Simulation summary

compound & space group & system & theory & remark & result \\
\hline
InGaZnO4 & P2/m & vacancy of Ga next to interstitial H, Ga and Zn ordered in rows, charge -1, spin 1/2, about C1 symmetry, nucleus: Ga with 5 O at 1.86 to 2.18 Å, 1.89 Å from the atom with the most spin & DD-PBE0 on HSE06 geometries & this charge is never the stable one; the isotropic part lacks core polarization & A$_{iso}$(⁶⁹Ga) -89.7 MHz; ⁶⁹Ga anisotropic hyperfine parameter b (A∥ = a + 2b) -0.88 MHz \\
SiO$_{2}$ (amorphous, 4.1 surface OH per nm²) & - & O atom (in C8H20HfO4; bonded to C and Hf; one of 3 alike) of reacted Hf(OEt)4 (split into C6H15HfO3 (on O) and C2H5O (on Si)), adsorbate coverage of 0.34 per nm² & r2SCAN ΔSCF on r2SCAN+rVV10 geometries & its lab check passed, but had no case like this; one small patch, and a learned potential made the glass; the surface is metastable, as it has a lower form; other products may be lower & E$_{B}$(O 1s) (adsorbate-free surface E$_{vac}$ = 0, calibrated to one experimental line) 536.29 eV; ΔBE(O 1s) vs. the substrate peak -1.92 eV; initial-state O 1s chemical shift referenced to the substrate signal -1.44 eV; final-state (screening) contribution to the O 1s binding energy shift from the substrate line -0.48 eV \\